Calculations on an O atom (bonded to 1 In, 1 Ga and 1 Zn at 1.88 to 2.22 Å) in low-density a-InGaZnO4 model with ρ = 5.24 g·cm⁻³ (undefected host, quenched structure no. 1) with DFT (r2SCAN) (remark: such values missed their lab check; a learned potential made the glass; the sign means little, as η is near 1) yield a ¹⁷O NMR quadrupolar coupling parameter C_Q of -5.33 MHz and an EFG tensor asymmetry of 0.90.